Simulation summary

At the BEEF-vdW level, a neutral H interstitial in SrIn4Ga3 (space group P4/mmm) (32-atom cell) shows a N(E) within ~0.4 eV of E_F of 0.355 states/eV per atom.
At the PBEsol level, rhombohedral SnPd₂Sc₂ (space group #166) shows a N(E) within ~0.4 eV of E_F of 0.349 states/eV per atom.
At the r2SCAN level, a neutral vacancy on the Zn sublattice (8-fold site) in monoclinic Zn₅AgCa₂ (space group #11) (supercell of 32 atoms) shows a N(E) within ~0.4 eV of E_F of 0.455 states/eV per atom.
At the r2SCAN level, tetragonal Hf₄CN₂ (space group #119) shows a N(E) within ~0.4 eV of E_F of 0.467 states/eV per atom.
According to v2-sregTM, Ga substituting for Al in Sc9ZrAl2 (space group P4/mmm) (1 in 4) has a N(E) within ~0.4 eV of E_F of 1.322 states/eV per atom.
According to BLYP, a neutral O interstitial in Y3Zn11 (space group C2/m) (28-atom cell) has a N(E) within ~0.4 eV of E_F of 0.416 states/eV per atom.
At the HSE06 level, Ti on the Zr site (5-fold site) in triclinic Zr₄N₃ (space group #2) (1/16 substitution) shows a N(E) within ~0.4 eV of E_F of 0.315 states/eV per atom.
At the PBEsol level, Ir on the Fe site in L12 PtFe₃ (1/24 substitution) shows a N(E) within ~0.4 eV of E_F of 1.230 states/eV per atom, a spin polarization near the Fermi level of -23.25 %, a total spin moment per cell of 62.48 μ_B and a highest spin magnetic moment among all atomic sites of 2.721 μ_B.
At the PBEsol+SOC level, Ge on the Si site in tetragonal Mn₂HoSi₂ (space group #139) (25% Ge-doped) shows a N(E) within ~0.4 eV of E_F of 1.334 states/eV per atom, a total spin moment per cell of 14.29 μ_B, a highest spin magnetic moment among all atomic sites of 3.484 μ_B and a magnitude of the largest atomic orbital magnetic moment of 3.553 μ_B.
At the HSE06 level, trigonal ordered CaAuP₀.₅Sb₀.₅ (space group #156) (remark: doubtful) shows a N(E) within ~0.4 eV of E_F of 0.141 states/eV per atom.
At the HSE06 level, vanadium on the Sc site in rock salt ScSe (1/16 substitution) shows a N(E) within ~0.4 eV of E_F of 0.421 states/eV per atom, a spin polarization near the Fermi level of -2.84 %, a total spin moment per cell of 3.36 μ_B and a highest spin magnetic moment among all atomic sites of 2.663 μ_B.
According to HSEsol, triclinic InCu₄Pd₇ (space group #2) has a N(E) within ~0.4 eV of E_F of 0.279 states/eV per atom.